DFT results

Within PBE, a neutral H interstitial (H_i) in hafnium zirconium nitride HfZrN2 [P-6m2] (36-atom cell) is found to have a DOS near EF (about ±0.4 eV) of 0.245 states/eV per atom.
The (010) facet of Ni-Ag-Al compound NiAgAl2 [C2/m] (5.7 Å film) was studied in vdW-DF, where its DOS near EF (about ±0.2 eV) equals 0.559 states/eV per atom.